Calculations on GeO (space group #129) with optB88-vdW yield a highest Gamma-point phonon wavenumber of the calculated cell of 524.9 cm^-1.
Calculations on CaHOF (space group #160) with SevenNet-l3i5 (machine-learned potential) yield a V/N of 13.9 Å^3/atom.
Calculations on TiNbAu (space group #129) (P = 8 GPa) with DFT (r2SCAN) yield a density of states within about 0.2 eV of the Fermi energy of 0.842 states/eV per atom.
Calculations on La<sub>2</sub>NiAg (space group #160) with PET-OMat-S (machine-learned potential) (remark: without LO-TO splitting) yield a top zone-centre optical mode of 139 cm^-1.
When unstrained ZnTe (F-43m) is measured, the electronic permittivity is 7.4 and the refractive index is 3.1 (single crystal, at 590 nm). With r²SCAN+D3(BJ)-ATM, we obtain for ZnTe (space group #216) (shear strain of +1.5% between the [001] and [110] directions) a lowest optical-branch frequency at the BZ center (negative for an imaginary mode) of 179.2 cm^-1, a direction-averaged optical dielectric constant of 7.835 and a directionally averaged long-wavelength refractive index of 2.799.
Calculations on K1 Po2 Y1 (space group P6<sub>3</sub>/mmc, No. 194) with vdW-DF-C09 yield a computed energy gap of 0.95 eV.
Calculations on MoAgZn2 (space group P4/mmm) with DFT (PBEsol) (remark: without LO-TO splitting) yield a top zone-centre optical mode of 232 cm^-1.
Calculations on Sr<sub>2</sub>LaFe<sub>2</sub>RuO<sub>9</sub> (space group #164) with DFT (PBEsol) yield a density of states within about 0.4 eV of the Fermi energy of 0.345 states/eV per atom, a near-E<sub>F</sub> spin polarization of -27.62 %, a G<sub>VRH</sub> of 92.38 GPa, a VRH Young's modulus of 237.1 GPa, an elastic tensor component C<sub>11</sub> of 300.9 GPa and an elastic tensor component C<sub>12</sub> of 120.2 GPa.
Calculations on Sr<sub>4</sub>PbTe<sub>4</sub>Se (space group #8) with DFT (r2SCAN) yield a density ρ of 5.307 g/cm3, a mean distance to the closest neighbouring atom of 3.235 Å, a cell length a of 14.76 Å, a unit-cell parameter b of 6.594 Å, a lattice parameter c of 10.43 Å and a conventional unit cell angle β of 135.0 degrees.
Calculations on ordered In<sub>0.5</sub>Al<sub>0.5</sub>P<sub>0.25</sub>As<sub>0.75</sub> (space group #115) (ε<sub>biax</sub> = +2% in the (110) plane, all other strains zero) with PBEsol+D4 yield a lowest optical-branch frequency at the BZ center (negative for an imaginary mode) of 56.00 cm^-1.
Calculations on Sn<sub>3</sub>Ge<sub>8</sub>Si (space group #156) with DFT (PBEsol) yield a bulk modulus of 60 GPa.
With r²SCAN+D3(BJ)-ATM, we obtain for KZn₂BO₃Cl₂ (space group R32) a formation energy from the elements of -2.05 eV/atom.
With DFT (PBEsol), we obtain for NbGa (space group #63) (remark: without LO-TO splitting) a top zone-centre optical mode of 304 cm^-1.
Calculations on Mg<sub>2</sub>Cd<sub>2</sub>Zn<sub>2</sub>Te<sub>5</sub>Se (space group #5) with DFT (r2SCAN) yield a total (electronic + ionic) dielectric constant of 9.5.
Calculations on ScRh<sub>2</sub>Pt (space group #123) with DFT (PBEsol) yield a Debye temperature derived from elastic moduli of 408.0 K.
Calculations on ZrCu<sub>2</sub>In (space group #225) (P = 4 GPa) with PET-OMAD-S (machine-learned potential) yield a G<sub>VRH</sub> of 52.76 GPa, a VRH Young's modulus of 140.4 GPa, an elastic tensor component C<sub>11</sub> of 180.2 GPa, an elastic tensor component C<sub>12</sub> of 117.4 GPa, an elastic tensor component C<sub>44</sub> of 74.71 GPa and a Poisson's ratio ν<sub>H</sub> in the Hill approximation of 0.331.